{"formula": "Cl dopant at the O site of amorphous Ga-Zn-O with cation ratio Ga:Zn = 1:5", "xc": "r²SCAN", "remark": "a learned potential made the glass; not checked against measurements; some of its traps are shallow in r2SCAN, and may ionise in a larger cell", "site-to-site variation (standard deviation) of the +1/-1 defect level [eV]": 0.42}
{"formula": "Cl dopant at the O site of amorphous In-Ga-O with cation ratio In:Ga = 2:1", "xc": "r²SCAN", "remark": "a learned potential made the glass; not checked against measurements; some sites trap no further electrons; some of its traps are shallow in r2SCAN, and may ionise in a larger cell", "site-to-site variation (standard deviation) of the +1/-1 defect level [eV]": 0.36}
{"formula": "one N atom replacing one O atom in a-InGaZnO4 at a reduced density of 5.53 g/cm³", "xc": "HISS", "remark": "a learned potential made the glass; not checked against measurements, and a related check on crystals missed; a single hole may be bound too weakly", "site-to-site variation (standard deviation) of the +1/0 defect level [eV]": 0.71, "site-to-site variation (standard deviation) of the 0/-1 defect level [eV]": 0.32, "SD over sites of the (+1/0) CTL above the VBM [eV]": 0.74, "SD over sites of the (0/-1) CTL above the VBM [eV]": 0.36}
{"formula": "F dopant at the O site of amorphous In-Zn-O with cation ratio In:Zn = 1:5", "xc": "HISS", "remark": "a learned potential made the glass; not checked against measurements; some of its traps are shallow in r2SCAN, and may ionise in a larger cell", "site-to-site variation (standard deviation) of the +1/-1 defect level [eV]": 0.31}
{"formula": "H_i in a-In-Ga-Zn-O (In:Ga:Zn = 2:1:1)", "xc": "r²SCAN", "remark": "a learned potential made the glass; not checked against measurements; the RPA puts such levels lower in energy; some of its traps are shallow in r2SCAN, and may ionise in a larger cell", "site-to-site variation (standard deviation) of the +1/-1 defect level [eV]": 0.28, "standard deviation of the (+1/-1) charge transition level over sites, after any downhill hop in each charge state [eV]": 0.27}
{"formula": "nitrogen substituting for oxygen in amorphous indium gallium zinc oxide (In:Ga:Zn = 3:1:2)", "xc": "HISS", "remark": "a learned potential made the glass; not checked against measurements, and a related check on crystals missed", "site-to-site variation (standard deviation) of the +1/-1 defect level [eV]": 0.24, "SD over sites of the (+1/-1) CTL above the VBM [eV]": 0.27}
{"formula": "V_O in a-In-Ga-Zn-O (In:Ga:Zn = 1:1:2)", "xc": "HSE06 (relaxed in HSE06)", "remark": "a learned potential made the glass; not checked against measurements; the RPA puts such levels lower in energy; some of its traps are shallow in r2SCAN, and may ionise in a larger cell", "site-to-site variation (standard deviation) of the +2/0 defect level [eV]": 0.28, "standard deviation of the (+2/0) charge transition level over sites, after any downhill hop in each charge state [eV]": 0.35, "inter-site standard deviation of the ε(+2/0) transition level, same-site charge states [eV]": 0.26}
{"formula": "N on O's site in amorphous In-Ga-Zn oxide (In:Ga:Zn = 4:1:1)", "xc": "HSE", "remark": "a learned potential made the glass; not checked against measurements, and a related check on crystals missed; a single hole may be bound too weakly", "site-to-site variation (standard deviation) of the +1/0 defect level [eV]": 0.39, "site-to-site variation (standard deviation) of the 0/-1 defect level [eV]": 0.37, "SD over sites of the (+1/0) CTL above the VBM [eV]": 0.43, "SD over sites of the (0/-1) CTL above the VBM [eV]": 0.34}
{"formula": "V_O in a-In-Ga-Zn-O (In:Ga:Zn = 1:3:2)", "xc": "HSE06 (relaxed in HSE06)", "remark": "a learned potential made the glass; not checked against measurements; the RPA puts such levels lower in energy", "site-to-site variation (standard deviation) of the +2/0 defect level [eV]": 0.36, "standard deviation of the (+2/0) charge transition level over sites, after any downhill hop in each charge state [eV]": 0.38, "inter-site standard deviation of the ε(+2/0) transition level, same-site charge states [eV]": 0.37}
{"formula": "O interstitial in amorphous In-Zn-O (In:Zn = 5:1)", "xc": "HSE06 (relaxed in HSE06)", "remark": "a learned potential made the glass; not checked against measurements, and a related check on crystals missed", "site-to-site variation (standard deviation) of the 0/-2 defect level [eV]": 0.16, "site-to-site variation (standard deviation) of the 0/-1 defect level [eV]": 0.33, "site-to-site variation (standard deviation) of the -1/-2 defect level [eV]": 0.27, "SD over sites of the (0/-2) CTL above the VBM [eV]": 0.22, "SD over sites of the (0/-1) CTL above the VBM [eV]": 0.38, "SD over sites of the (-1/-2) CTL above the VBM [eV]": 0.28}
{"formula": "an O vacancy holding two H in amorphous In-Zn oxide (In:Zn = 1:3)", "xc": "DD-PBE0", "remark": "a learned potential made the glass; not checked against measurements", "site-to-site variation (standard deviation) of the +2/0 defect level [eV]": 0.19, "standard deviation of the (+2/0) charge transition level over sites, after any downhill hop in each charge state [eV]": 0.11}
{"formula": "N dopant at the O site of amorphous In-Zn-O with cation ratio In:Zn = 2:1", "xc": "HISS", "remark": "a learned potential made the glass; not checked against measurements, and a related check on crystals missed; a single hole may be bound too weakly", "site-to-site variation (standard deviation) of the +1/0 defect level [eV]": 0.53, "site-to-site variation (standard deviation) of the 0/-1 defect level [eV]": 0.33, "SD over sites of the (+1/0) CTL above the VBM [eV]": 0.51, "SD over sites of the (0/-1) CTL above the VBM [eV]": 0.33}
{"formula": "H at an interstitial site in a-Ga2O3", "xc": "DD-PBE0", "remark": "a learned potential made the glass; not checked against measurements", "site-to-site variation (standard deviation) of the +1/-1 defect level [eV]": 0.19, "standard deviation of the (+1/-1) charge transition level over sites, after any downhill hop in each charge state [eV]": 0.18, "site-to-site standard deviation of the charge transition level ε(+1/-1) with the -1 state restricted to the hydride [eV]": 0.22}
{"formula": "fluorine substituting for oxygen in amorphous indium gallium zinc oxide (In:Ga:Zn = 10:1:1)", "xc": "HSE", "remark": "a learned potential made the glass; not checked against measurements; some sites trap no further electrons; some of its traps are shallow in r2SCAN, and may ionise in a larger cell", "site-to-site variation (standard deviation) of the +1/-1 defect level [eV]": 0.39}
{"formula": "Cl on O's site in amorphous In-Ga-Zn oxide (In:Ga:Zn = 4:2:3)", "xc": "HSE06 (relaxed in HSE06)", "remark": "a learned potential made the glass; not checked against measurements; some of its traps are shallow in r2SCAN, and may ionise in a larger cell", "site-to-site variation (standard deviation) of the +1/-1 defect level [eV]": 0.24}
{"formula": "an O vacancy in amorphous In-Ga-Zn oxide (In:Ga:Zn = 5:1:6)", "xc": "HSE", "remark": "a learned potential made the glass; not checked against measurements; the RPA puts such levels lower in energy; leaves out sites that trap nothing; some of its traps are shallow in r2SCAN, and may ionise in a larger cell", "site-to-site variation (standard deviation) of the +2/0 defect level [eV]": 0.34, "standard deviation of the (+2/0) charge transition level over sites, after any downhill hop in each charge state [eV]": 0.35, "inter-site standard deviation of the ε(+2/0) transition level, same-site charge states [eV]": 0.31}